Calculated properties

Calculations on PdNiSi2 (palladium nickel silicide) (Pmc2_1) with DFT-LDA yield a theoretical electronic band gap of 0.00 eV.
Calculations on white tin (Sn) (+1% biaxial strain in the (110) plane) with PET-OMat-S (machine-learned potential) yield a strain energy of 1.361 meV/atom and a mean in-plane stress σ_∥ (positive = tensile) of 0.728 GPa.